{"compound": "monoclinic Sr2NCl3", "space_group": "C2/m, no. 12", "method": "r2SCAN+rVV10", "me*[010] [m_0]": 7.7, "electron effective mass in a direction tilted 2 degrees from the perpendicular to the ab plane [m_0]": 8.6, "electron m* at 2° relative to the a axis [m_0]": 26}
{"compound": "Rb5GeP3", "space_group": "Pnma", "method": "r2SCAN+rVV10", "me*[010] [m_0]": 0.94, "electron effective mass along a [m_0]": 0.94, "me*[001] [m_0]": 2.1}
{"compound": "monoclinic Ba2YUS6", "space_group": "P21/c, no. 14", "method": "r2SCAN+rVV10", "me* at 20° from the (100) plane normal [m_0]": 2.5, "me*[010] [m_0]": 3.7}
{"compound": "TlIn2AlF6", "space_group": "P-1", "method": "DFT-r2SCAN", "electron effective mass at 16° from [101] [m_0]": 0.39, "electron effective mass at 27° from [1−1−1] [m_0]": 0.47, "electron effective mass at 16° from [11−1] [m_0]": 0.88}
{"compound": "orthorhombic BaMg2Bi2", "space_group": "Fddd, no. 70", "method": "r2SCAN+rVV10", "electron effective mass along a [m_0]": 0.15, "me*[010] [m_0]": 0.40, "me*[001] [m_0]": 0.96}
{"compound": "Ba4Ga2O7", "space_group": "P21/c", "method": "DFT-r2SCAN", "electron effective mass at 30° from [101] [m_0]": 0.41, "me*[010] [m_0]": 0.44, "electron effective mass at 16° from [10−1] [m_0]": 0.45}
{"compound": "trigonal Mn2Ga2Se5", "space_group": "P-3m1, no. 164", "method": "r2SCAN+rVV10", "effective mass of conduction electrons within the a–b plane [m_0]": 0.14, "me*[001] [m_0]": 0.28}
{"compound": "Cs2CdO2", "space_group": "C2/m", "method": "r2SCAN+rVV10", "electron effective mass in a direction tilted 21 degrees from the perpendicular to the ab plane [m_0]": 0.29, "effective mass of electrons in the [10−1] direction [m_0]": 0.68, "me*[010] [m_0]": 0.90}
{"compound": "triclinic NaFe2(HPO4)(PO4)", "space_group": "P-1, no. 2", "method": "r2SCAN+U", "me* at 9° from the (100) plane normal [m_0]": 1.2, "electron effective mass at 20° from [01−1] [m_0]": 1.6, "me* at 23° from the (010) plane normal [m_0]": 2.2}
{"compound": "tetragonal Ba2YNbO6", "space_group": "I4/m, no. 87", "method": "DFT-r2SCAN", "effective mass of conduction electrons within the a–b plane [m_0]": 1.0, "me*[001] [m_0]": 0.57}
{"compound": "monoclinic Gd2MgTiO6", "space_group": "P21/c, no. 14", "method": "DFT-r2SCAN", "me*[010] [m_0]": 2.4, "electron effective mass me* at 10° from c [m_0]": 6.3, "me* at 10° from the (100) plane normal [m_0]": 18}
{"compound": "tetragonal BaAg2CrS4", "space_group": "I-42m, no. 121", "method": "DFT-r2SCAN", "effective mass of conduction electrons within the a–b plane [m_0]": 2.7, "me*[001] [m_0]": 1.7}
{"compound": "orthorhombic KPu2Br5", "space_group": "Immm, no. 71", "method": "r2SCAN+rVV10", "electron effective mass along a [m_0]": 0.99}
{"compound": "monoclinic Li3NiCo2O6", "space_group": "C2/m, no. 12", "method": "r2SCAN+U", "me*[010] [m_0]": 1.6, "electron effective mass me* at 5° from c [m_0]": 1.9, "me* at 5° from the (100) plane normal [m_0]": 21}
{"compound": "orthorhombic LaCuNb2O7Cl", "space_group": "Pbam, no. 55", "method": "DFT-r2SCAN", "me*[010] [m_0]": 0.95, "electron effective mass along a [m_0]": 4.2}
{"compound": "triclinic K2MnSi4O10", "space_group": "P-1, no. 2", "method": "r2SCAN+U", "electron effective mass at 4° from [1−1−1] [m_0]": 0.49, "electron effective mass at 24° from [110] [m_0]": 0.52, "electron effective mass at 17° from [01−1] [m_0]": 0.54}
{"compound": "orthorhombic Pr2Ta3O8Se2", "space_group": "Pnnm, no. 58", "method": "DFT-r2SCAN", "me*[001] [m_0]": 2.1, "electron effective mass along a [m_0]": 2.6, "me*[010] [m_0]": 29}
{"compound": "rhombohedral KDyO2", "space_group": "R-3m, no. 166", "method": "DFT-r2SCAN", "effective mass of conduction electrons within the a–b plane [m_0]": 0.67, "me*[001] [m_0]": 0.66}
{"compound": "monoclinic RbTl2UBr8", "space_group": "P2/m, no. 10", "method": "r2SCAN+rVV10", "electron effective mass along a [m_0]": 46}
{"compound": "orthorhombic NdErSe3", "space_group": "Cmcm, no. 63", "method": "r2SCAN+rVV10", "electron effective mass along a [m_0]": 0.39, "me*[001] [m_0]": 0.63, "me*[010] [m_0]": 0.81}
{"compound": "K2ZrRe2N6", "space_group": "C2/m", "method": "DFT-r2SCAN", "electron effective mass me* at 10° from c [m_0]": 0.44, "me*[010] [m_0]": 0.46, "me* at 10° from the (100) plane normal [m_0]": 1.1}
{"compound": "orthorhombic RbTl2CdF5", "space_group": "Immm, no. 71", "method": "DFT-r2SCAN", "me*[001] [m_0]": 0.51, "electron effective mass along a [m_0]": 0.60, "me*[010] [m_0]": 0.91}
{"compound": "triclinic Li2Mo4O13", "space_group": "P-1, no. 2", "method": "DFT-r2SCAN", "me*[010] [m_0]": 2.1, "electron m* at 6° relative to the a axis [m_0]": 11}
{"compound": "monoclinic Pt2SnS6", "space_group": "C2/m, no. 12", "method": "r2SCAN+rVV10", "electron effective mass at 12° from [101] [m_0]": 0.62, "me*[010] [m_0]": 0.63, "electron effective mass at 4° from [10−1] [m_0]": 1.3}